| Compound | Space group | Functional | States at the Fermi level [per eV per atom] |
|---|---|---|---|
| Mg3Hf2TaN6 | C2/m | r2SCAN | 0.15 |
| La5Mg8Sn8 | C2/m | r2SCAN | 0.32 |
| Ba2Pt6GeAs | R-3m | r2SCAN | 0.40 |
| Co3Ni2 | R-3m | r2SCAN | 0.89 |
| La10Si3Sb3 | P-62m | r2SCAN | 0.72 |
| Nb3Rh2Au | P4/mmm | r2SCAN | 0.85 |
| Pd5IrSe12 | C2/m | r2SCAN+rVV10 | 0.22 |
| Ag5CuBr8 | I-4 | r2SCAN+U+rVV10 | 0.82 |
| Zr2Co2Al | P4/mbm | r2SCAN | 0.79 |
| Pd2GeSb | P21/c | r2SCAN | 0.37 |
| Ca16Mg3Sn13 | Amm2 | r2SCAN | 0.33 |
| Ba2Au4Ge3Sb | P-4m2 | r2SCAN | 0.46 |
| Ca4Zn3Sn | R-3m | r2SCAN | 0.61 |
| SrLaMg2Ni | P4/mmm | r2SCAN | 0.48 |
| Rh3Ir3Pt | R-3 | r2SCAN | 1.08 |
| RhBi4 | P4/nbm | r2SCAN+rVV10 | 0.55 |